Within PBEsol, Cs2NiAl4Si2 in I4/mmm is found to have a net spin moment of 0.00 Bohr magnetons per atom.
Co3TiTa2Te6 in P31m was studied in r2SCAN+rVV10, where its V/N equals 23.7 Å³/atom.